DFT (LDA) predicts that a neutral Se_i center in CdNa2Se4Si (space group I-42m) (relative to the pure elements, supercell of 32 atoms) (remark: doubtful: it includes the strain energy of another functional's geometry) has an energy of formation of 0.84 eV. DFT-PBEsol predicts that a neutral C_i center in Cu7Rh (space group Fm-3m) (simulation box of 32 atoms) has an electronic density of states near the Fermi level (within about 0.4 eV) of 0.391 states/eV per atom. SOGGA predicts that Ta substituting for Zr (site 2 of 3) in Zr3W3Al2C4 (space group P3m1) (1 in 12) has an electronic density of states near the Fermi level (within about 0.4 eV) of 0.421 states/eV per atom. PET-OMat-S (machine-learned potential) gives Ta3MoW4B4 (space group Amm2) a mean atomic volume of 12.9 A^3/atom. DFT-HSE06 predicts that a K_Ba center (site 2 of 2) in Ba3O9ScZr2 (space group P-3m1) (substituted fraction x = 1/6) has a substitutional energy of 5.38 eV. vdW-DF3-opt1 gives the (100) face of CuInPd2 (space group I4/mmm) (8.1 Å slab) a vacuum work function of 4.71 eV. DFT-HSE06 predicts that the (100) face of β-AgAlO2 (10.7 Å slab) has a surface energy of 1.13 J/m². DFT-PBEsol gives a La_Y center in B4Y (space group P4/mbm) (substituted fraction x = 1/8) an electronic density of states near the Fermi level (within about 0.4 eV) of 0.120 states/eV per atom. DFT-PBEsol gives a Bi_W center (next to 1 C and 5 N) in CN3NbW3 (space group Cm) (substituted fraction x = 1/9) an electronic density of states near the Fermi level (within about 0.4 eV) of 0.338 states/eV per atom. PBEsol+DMFT gives a Ge_Mn center in CuGaMn4Se8 (space group I-4m2) (substituted fraction x = 1/8) a maximum PM-phase persistent d-shell moment of 3.792 Bohr magnetons and an instantaneous d-shell moment (maximum over sites) of 3.937 Bohr magnetons. DFT-HSE06 predicts that AlBa2 (space group C2/m) (remark: doubtful: it includes the strain energy of another functional's geometry) has an E_f of -0.13 eV per atom. DFT-HSE06 predicts that a Sc_Al center (6-fold site) in θ-Al2O3 (substituted fraction x = 1/24) has a substitutional energy of -1.00 eV.